## diamond cubic Si in Fd-3m, Sb on Si's site next to interstitial C, net spin 0 μB at charge +1 and 1 μB at charge 0
r²SCAN + one-dimensional multiphonon theory with HSE06 coupling results
remark: from an extrapolated curve; such values missed their lab check badly, and real capture can be far faster
hole trapping cross-section at 300 K, direct multiphonon mechanism, trap charge 0 before capture: 3.2e-16 cm²

## ordered Hf<sub>0.5</sub>Zr<sub>0.5</sub>O<sub>2</sub> in Pc, Rh substitutional on Hf (Rh<sub>Hf</sub>), net spin 0 μB at charge -1 and 1 μB at charge -2
HSE06 + one-dimensional multiphonon theory results
remark: the host also self-traps holes; other routes probably dominate; such values missed their lab check badly, and real capture can be far faster
hole trapping cross-section at 300 K, direct multiphonon mechanism, trap charge -2 before capture: 5.2e-24 cm²
hole trapping cross-section at 450 K, direct multiphonon mechanism, trap charge -2 before capture: 1.3e-22 cm²
hole capture coefficient C<sub>p</sub> at 300 K by direct multiphonon capture, initial charge state -2: 3.9e-17 cm³/s
E<sub>a</sub> of the hole-capture cross-section σ<sub>p</sub>(T) around 300 K (initial charge state q = -2): 0.17 eV

## bixbyite indium oxide, Ti substitutional on In complexed with a missing In atom (Ti<sub>In</sub>–v<sub>In</sub>), on the In site with 6 O neighbours at a mean 2.18 Å and the In site with 6 O neighbours at a mean 2.19 Å, net spin 1 μB at charge +1 and 0 μB at charge 0
r²SCAN + one-dimensional multiphonon theory with HSE06 coupling results
remark: one charge is never the lowest (negative U); a lower electronic state was found; the host also self-traps holes; such values missed their lab check badly, and real capture can be far faster
hole trapping cross-section at 300 K, direct multiphonon mechanism, trap charge 0 before capture: 4.6e-15 cm²

## beta-silicon carbide, N at an interstitial site (N<sub>i</sub>), net spin 1 μB at charge +2 and 0 μB at charge +1
HISS + one-dimensional multiphonon theory with HSE06 coupling results
remark: the spin is unsure; other routes probably dominate; such values missed their lab check badly, and real capture can be far faster
electron capture cross section by direct multiphonon emission at 300 K for the defect in charge state +2: 2.1e-24 cm²
hole trapping cross-section at 300 K, direct multiphonon mechanism, trap charge +1 before capture: 2.3e-19 cm²